bixbyite In2O3, Be on the In site, In site in a shell of 6 O, mean radius 2.19 Å, charge states 0 and -1 with net moments of 1 μB and 0 μB respectively; HISS + one-dimensional multiphonon theory with HSE06 coupling (remark: the same atoms are lower as another defect; the host also self-traps holes; from an extrapolated curve; near or past the s-wave limit, so it only shows fast capture; such values missed their lab check badly, and real capture can be far faster); direct multiphonon capture cross-section at 300 K (hole capture at charge -1) 5.3e-14 cm²
clean (111)-oriented platinum surface, one impact of a neutral 6.8 eV Xe atom, incidence angle 45° from the surface normal, impact parameters 1.61 and 1.20 Å to two top-layer Pt atoms, slab at 0 K, at peak force on the projectile; PBEsol on r2SCAN geometries (remark: not checked against measurements; one trajectory, not a mean); potential energy (relative to the slab at rest and the projectile far away) 1.22 eV
SiO2 (amorphous, 4.1 surface OH per nm²), N atom (in C4H12N, which has no bond to the surface; bonded to 3 H and C; donating 2 H bonds to O) of reacted tBuNH2 (turned into C4H12N (with H from the slab, with no bond to the surface)), adsorbed at an areal density of 0.69/nm²; r2SCAN+rVV10 (remark: one small patch, and a learned potential made the glass; the surface is metastable, as it has a lower form; other products may be lower); shortest bond length N-H 1.02 Å; longest bond length N-H 1.09 Å; bond length N-C 1.52 Å; shortest hydrogen-bond length from H to its acceptor (donated to O) 1.51 Å; height above the adsorbate-free surface's top heavy atom 0.5 Å
otherwise H-covered Si(110), band of the rock of SiH2 bonded to Cl and Ge (one mode per cell) at the reacting site before the step SiH2Cl* → SiH* + HCl(g) (at two bonded surface atoms (Ge-SiH2Cl and Ge-H)), 1.3 nm² cell; rev-vdW-DF2; harmonic wavenumber 466 cm-1
La-substituted polar orthorhombic Hf0.5Zr0.5O2 with La on 6.25% of cation sites and 1.56% of the O sites vacant to compensate it, (111) film, biaxial strain ε = -1%, one Hf15Zr15La2O63 quasirandom cell, lowest-lying unconstrained +P to −P path found, 32 f.u.; GGA-PBEsol (remark: not checked against measurements); switching barrier 38.1 meV per formula unit
TMCS/Ti(0001) adsorption system with a bare substrate surface, intact molecule, surface coverage 0.84 nm^-2; r2SCAN+rVV10 (remark: the slab's magnetism is unchecked; the slab's magnetism is probably much exaggerated; at best metastable, as a reacted form is lower in r2SCAN+rVV10); deformation energy of the surface 0.10 eV; deformation energy of the adsorbate 0.10 eV; interaction energy of the deformed adsorbate and surface -0.73 eV; nonlocal dispersion term of the adsorption energy -0.37 eV
tetragonal P4mm PbTiO3(001) ferroelectric capacitor with Al(001) electrodes under short-circuit boundary conditions, 17 cation planes thick, ending in PbO, fcc Al strained to fit the film, abrupt single-domain model, planes counted from the interface that the polarization points away from; r2SCAN+rVV10 (remark: not checked against measurements); mean cation Bader charge in cation plane 7 1.43 e; mean cation Bader charge in cation plane 8 2.29 e; mean cation Bader charge in cation plane 9 1.43 e; mean cation Bader charge in cation plane 10 2.29 e; mean cation Bader charge in cation plane 11 1.43 e; mean cation Bader charge in cation plane 12 2.29 e
the gas-phase dissociative ionization e⁻ + GeCl3(OSiMe3) → GeCl2(OSiMe3) + Cl⁺ + 2 e⁻; r2SCAN-D4//ωB97X-D3(BJ) (remark: not checked against measurements); thermochemical threshold energy at 0 K 16.84 eV
ion-pair production in the gas phase (e + MoOS2 → MoS2⁺ + O⁻ + e); ωB97M-V//ωB97X-D3(BJ) (remark: not checked against measurements; the double hybrid and the other functionals disagree); thermochemical threshold energy at 0 K 12.29 eV
amorphous In-Ga oxide (In:Ga = 2:1), In atom (bonded to 6 O at 2.06 to 2.57 Å), defect-free, quenched sample 1; r²SCAN (remark: such values missed their lab check, which had only other elements; a learned potential made the glass); quadrupole coupling C_Q of ¹¹⁵In 228 MHz; field-gradient asymmetry η 0.82
RhSi growth by thermal atomic layer deposition with alternating Rh(acac)3 (first) and SiH2Cl2 (second) exposures on silicon-terminated, (011)-oriented RhSi in the MnP structure (b < a < c), doses: 10 Pa for 2 s then 100 Pa for 10 s, with 5 s purges, acac: acetylacetonate; a mean-field microkinetic model on optB88-vdW//rev-vdW-DF2 (worse than guessing on published processes) (remark: this model missed its lab check; growth from the precursor alone may be false; the model has no sink for the precursor's carbon, so any that stays limits growth; some by-products' volatility is assumed); lowest temperature of the ALD window (scanned from 50 to 400 °C) 375 °C
AlRu (space group Pm-3m), under (110)[001] shear, all other stress components relaxed; r²SCAN (remark: run without spin, though a magnetic state lies lower at the highest stress; past the first instability in r2SCAN); shortest Ru-Al distance (among the unstrained crystal's neighbours, at the highest stress) 2.44 Å; longest Ru-Al distance (among the unstrained crystal's neighbours, at the highest stress) 3.00 Å; shortest Ru-Ru distance (among the unstrained crystal's neighbours, at the highest stress) 2.96 Å; longest Ru-Ru distance (among the unstrained crystal's neighbours, at the highest stress) 3.09 Å; shortest Al-Al distance (among the unstrained crystal's neighbours, at the highest stress) 2.96 Å; longest Al-Al distance (among the unstrained crystal's neighbours, at the highest stress) 3.09 Å